Calculations on Ti6N (P-31m) with r2SCAN, with independent particles yield a film's extinction coefficient k at 193 nm of 2.03 and a film's refractive index n at 193 nm of 1.26. Calculations on Lu3Fe7Co2 (R-3m, No. 166) with r2SCAN+DMFT at 600 K with a fixed double counting, paramagnetic, with an assumed rate for phonons yield a resistivity at 600 K by DMFT of 100 μΩ cm. Calculations on ordered Hg0.5Zn0.5Te (I-42d, No. 122) with r2SCAN+rVV10 yield a volume of 31 Å³/atom. With r2SCAN, we obtain for TmRh6Si4 (P-6m2, No. 187) (remark: 4f moments left out) a net magnetic moment of 0.0 μB/atom. Calculations on the lead sulfide (1 1 1) surface (Pnma, No. 62) with r2SCAN+rVV10 (remark: perhaps lowered by a distortion) yield a surface energy of 0.3 J/m2. With r2SCAN+rVV10, we obtain for Mg2HgCdS4 (I-42m, No. 121) a lattice thermal conductivity along a at 300 K by the Boltzmann equation in r2SCAN of 4.19 W/(m K), a lattice thermal conductivity along b at 300 K by the Boltzmann equation in r2SCAN of 4.19 W/(m K), a lattice thermal conductivity along c at 300 K by the Boltzmann equation in r2SCAN of 1.96 W/(m K), a free path beyond which half of the heat is carried at 300 K by the Boltzmann equation in r2SCAN of 14.4 nm, a mean lattice thermal conductivity with one isotope of each element at 300 K by the Boltzmann equation in r2SCAN of 3.50 W/(m K) and a share of the heat-carrying phonons' scattering that is by four-phonon collisions at 300 K by the Boltzmann equation in r2SCAN of 26.4 %. Calculations on Ba2AsI (R-3m) with r2SCAN+rVV10 yield a lattice thermal conductivity along a at 300 K by the Boltzmann equation in r2SCAN of 2.32 W/(m K), a lattice thermal conductivity along b at 300 K by the Boltzmann equation in r2SCAN of 2.32 W/(m K), a lattice thermal conductivity along c at 300 K by the Boltzmann equation in r2SCAN of 1.55 W/(m K), a free path beyond which half of the heat is carried at 300 K by the Boltzmann equation in r2SCAN of 15.4 nm, a mean lattice thermal conductivity with one isotope of each element at 300 K by the Boltzmann equation in r2SCAN of 2.07 W/(m K) and a share of the heat-carrying phonons' scattering that is by four-phonon collisions at 300 K by the Boltzmann equation in r2SCAN of 17.0 %. Calculations on Ni2Zn3Ge (Fd-3m, No. 227) with r2SCAN yield a shear modulus of 55 GPa and a Young's modulus of 145 GPa. Calculations on Sr4Cu2O7 (P2_1/c, No. 14) with DD-r2SCANH with spin-orbit coupling yield an excess of the least direct gap over the band gap by DD-r2SCANH of 0.14 eV. With HSE06, we obtain for K4MnCl6 (R-3c) a calculated band gap of 5.3 eV. Calculations on Sr2SiO4 (Imma) with r2SCAN yield a volume of 14 Å³/atom. Calculations on CaCuBi (P6_3/mmc, No. 194) with r2SCAN yield a width of the hyperbolic range of photon energy of 0.00 eV, a chroma C* of 5, a lightness L* of 80.3, a redness a* of -4, a yellowness b* of 3 and a share of sunlight that a flat surface absorbs of 52 %. With G0W0@r2SCAN (with r2SCAN's spin-orbit coupling added), we obtain for ReAlGe (I4mm, No. 107) a calculated least direct gap by G0W0 with spin-orbit coupling of 0.55 eV and a calculated excess of the least direct gap over the band gap by G0W0 with spin-orbit coupling of 0.36 eV. Calculations on minrecordite (CaZn(CO3)2) with r2SCAN yield a lattice thermal conductivity in its best direction at 300 K by the Boltzmann equation in r2SCAN of 4.51 W/(m K). With r2SCAN, we obtain for the (101) surface of RbAu3Ga2 (Pnma) a surface energy of 0.6 J/m2. Calculations on Y3RhSi3 (C2/m, No. 12) with r2SCAN yield a net magnetic moment of 0.0 μB/atom.